Calculated properties

am-InGaZnO4, O atom (bonded to 3 Ga; 2.73 Å from the defect) at an O vacancy (charge 0; the missing O was bonded to 1 In, 2 Ga and 1 Zn; nearest metals In at 1.6 Å, Zn at 2.0 Å, Ga at 2.3 Å, Ga at 2.5 Å and Ga at 2.8 Å)
functional: r²SCAN
remark: not checked against measurements; a learned potential made the glass; with the core hole its sign may differ
initial-state O 1s binding-energy shift (relative to its element's mean in the defect-free film): 0.34 eV
initial-state O 1s binding-energy shift (relative to the same atom without the defect): 0.41 eV